Formula  Space group  System  Theory  Remark  Result  experiment
Ni7Sn8  P2/m  neutral Ni-on-Sn antisite (next to 7 Ni), 30-atom cell  BEEF-vdW  -  density of states within about 0.4 eV of the Fermi level 0.554 states/eV per atom  -
tetragonal Cs₂GeBr₅I  I4mm, #107  -  PBEsol  -  theoretical band gap 0.29 eV  -
Heusler TiCo2Al  Fm-3m  Mo substituting for Ti, 1 in 8  r2SCAN  -  substitution energy 1.27 eV  -
LaCu2F6  C2/m  (110) surface, 3.7 Å film  HSE06  doubtful: it includes the strain energy of another functional's geometry  surface energy 0.24 J/m2  -
BaPd2P4  I4/mmm  (100) surface, 13.6 Å film  HSE06  -  density of states within about 0.2 eV of the Fermi level 0.127 states/eV per atom  -
Ga5P3As2  Imm2  (010) surface, 9.8 Å film  rSCAN  -  electron affinity 4.23 eV  -
triclinic Pd₈SnAs₂  P1̄, #2  -  PBEsol  -  bulk modulus 173 GPa  -
TiTa2W8  -  (001) film, about 14 Å thick (on the ordered crystal's own axes)  HSEsol  -  work function 4.02 eV  -
Ti2SbS  R3m  Ge substituting for Sb, 1 in 16  PBEsol  -  substitution energy 0.00 eV  -
monoclinic LaP₂  Cc, #9  -  HSE06  -  theoretical widest gap near the Fermi level 1.020 eV; theoretical gap between filled and empty levels 1.020 eV  -
brownmillerite-type Ca₂Al₂O₅  -  Ru_{Al} defect (4-fold site), 1 out of 8  PBEsol  -  theoretical widest gap near the Fermi level 1.010 eV; theoretical gap between filled and empty levels 0.918 eV  -
tetragonal V₂CoPd  P4/mmm, #123  Cd_{Pd} defect, 1 out of 8  r2SCAN  -  substitution energy 1.20 eV  -
H2AlCl5  P1  -  r2SCAN+D3(BJ)  -  mean electron mass 0.51 m_e  -
monoclinic MnZn₂O₃  Cc, #9  neutral V_{Zn} defect (site 2 of 2), supercell of 36 atoms  r2SCANh  -  theoretical widest gap near the Fermi level 0.990 eV; theoretical gap between filled and empty levels 0.990 eV; net spin moment of the cell 2 μB; largest spin moment on one atom 4.202 μB  -
tetragonal YNiSi  I4₁md, #109  Co_{Ni} defect, 1 out of 10  TM  doubtful: it includes the strain energy of another functional's geometry  substitution energy 0.51 eV  -
tetragonal ordered In₀.₅Ga₀.₅As  I4̄2m, #121  -  r2SCAN+D3(BJ)-ATM  -  theoretical widest gap near the Fermi level 0.389 eV; theoretical gap between filled and empty levels 0.389 eV  In0.5Ga0.5As (alloy, F-43m): band gap 0.72 eV (polycrystal, 300 K, direct, n = 5e16 to 2.5e18 cm-3, photoconductivity)